Crystal & Space group & Theory & Result \\
\hline
SrBaS2O8 & R-3, No. 148 & HSE06+BSE & exciton binding energy (lowest direct state) 1.119 eV; refractive index n at 589 nm with electron-hole interaction 1.701 \\
Cd2Si2P3Sb & C2, No. 5 & r2SCAN+rVV10 & hole effective mass (harmonic mean over directions) 0.216 m0 \\